{"compound": "amorphous HfO₂ surface with an OH density of 6.7 nm⁻²", "system": "reaction Hf(NO3)4 → Hf(NO3)3* + NO3* at a full inhibitor layer of (dimethylamino)trimethylsilane (bound by SiMe3(NMe2) + H* → SiC3H9* + C2H7N; 2.5 per nm²), slab cell with a surface area of 1.19 nm²", "method": "optB88-vdW//r2SCAN+rVV10", "remark": "not checked against measurements; one patch of a glass that a learned potential made", "ΔE_rxn (separated reactants → adsorbed products) [eV]": -0.98}
{"compound": "TiN(100) (clean surface)", "system": "MoO2Cl2 adsorbed on a full inhibitor layer of methanethiol (bound by MeSH → CH3S* + ½ H2; 6.2 per nm²), slab cell with a surface area of 1.78 nm²", "method": "r2SCAN+rVV10", "remark": "it binds more strongly between the inhibitors; its electronic state is in doubt", "minimum O(molecule)–H(inhibitor) distance [angstrom]": 2.37, "h(Mo) of the precursor above the uppermost heavy atom of the unperturbed layer [angstrom]": 2.4, "q_Bader of the adsorbed molecule [e]": -0.36}
{"compound": "bare (110) face of molybdenum", "system": "AlCl3 adsorbed on a full inhibitor layer of butanethiol (bound by BuSH → C4H9S* + ½ H2; 5.9 per nm²), less one molecule per cell,, slab cell with a surface area of 1.54 nm²", "method": "transition-state theory on optB88-vdW//r2SCAN+rVV10", "remark": "not checked against measurements; it binds more strongly between the inhibitors; with estimated vibrations", "Arrhenius parameter Ea of molecular desorption at 250 °C [eV]": 0.57, "log10 of the molecular desorption rate constant in s⁻¹ at 150 °C": 10.1, "log10 of the molecular desorption rate constant in s⁻¹ at 250 °C": 11.4, "log10 of the molecular desorption rate constant in s⁻¹ at 350 °C": 12.3}
{"compound": "Ru(0001) surface covered by a quarter monolayer of oxygen on hcp sites in a (2×2) pattern", "system": "MoCl5 adsorbed on a full inhibitor layer of (dimethylamino)trimethylsilane (bound by SiMe3(NMe2) → SiC3H9* + C2H6N*; 1.1 per nm²), slab cell with a surface area of 1.76 nm²", "method": "optB88-vdW//r2SCAN+rVV10", "remark": "not checked against measurements; the inhibitors move aside, over an unknown barrier", "non-dissociative adsorption energy (negative if bound) [eV]": -3.55}
{"compound": "amorphous SiO2 with 4.1 OH per nm²", "system": "MoCl5 adsorbed on a full inhibitor layer of octylphosphonic acid (bound by OctPO3H2 + OH* → PC8H18O3* + H2O; 4.1 per nm²), less one molecule per cell,, 1.45 nm² cell", "method": "transition-state theory on optB88-vdW//r2SCAN+rVV10", "remark": "not checked against measurements; one patch of a glass that a learned potential made; the reference layer relaxed to a lower form; the slab has a lower form; with estimated vibrations", "Arrhenius parameter Ea of molecular desorption at 400 °C [eV]": 0.78, "log10 of the molecular desorption rate constant in s⁻¹ at 250 °C": 9.0, "log10 of the molecular desorption rate constant in s⁻¹ at 400 °C": 10.7, "log10 of the molecular desorption rate constant in s⁻¹ at 550 °C": 11.8}
{"compound": "amorphous MoO₃, OH coverage 4.1 nm⁻² (native MoOx model)", "system": "reaction Ru(tmm)(CO)3 → Ru(tmm)(CO)2* + CO (Ru(tmm)(CO)3 = tricarbonyl(trimethylenemethane)ruthenium) at a full inhibitor layer of 3-hexyne (bound by hexyne + H* → C6H11*; 2.7 per nm²), less one molecule per cell,, 1.46 nm² slab cell, gas phase at 10 Pa", "method": "transition-state theory on HSE06-D3(BJ)//r2SCAN+rVV10", "remark": "not checked against measurements; an unconfirmed saddle; one patch of a glass that a learned potential made; with estimated vibrations", "lg(r_net / s⁻¹) per site, competing pathways excluded, T = 250 °C": -12.2, "lg(r_net / s⁻¹) per site, competing pathways excluded, T = 350 °C": -10.2}
{"compound": "hydroxylated m-ZrO₂(1̄11) surface (4.5 bridging OH/nm²)", "system": "MoCl5 adsorbed on a full inhibitor layer of butanal (bound by butanal + H* → C4H9O*; 3.0 per nm²), less one molecule per cell,, slab cell with a surface area of 1.33 nm²", "method": "transition-state theory on r2SCAN+rVV10", "remark": "not checked against measurements; with estimated vibrations", "Arrhenius parameter Ea of molecular desorption at 400 °C [eV]": 1.47, "log10(ν_des / s⁻¹) for desorption of the intact molecule at 400 °C": 17.8, "log10 of the molecular desorption rate constant in s⁻¹ at 250 °C": 3.6, "log10 of the molecular desorption rate constant in s⁻¹ at 400 °C": 6.8, "log10 of the molecular desorption rate constant in s⁻¹ at 550 °C": 8.7}
{"compound": "TiC(100) (clean surface)", "system": "reaction MoOCl4 → MoCl4* + O*, slab cell with a surface area of 1.21 nm²", "method": "r2SCAN+rVV10", "remark": "not checked against measurements", "reaction energy to the adsorbed products relative to the separated reactants (annealed surface) [eV]": -4.50}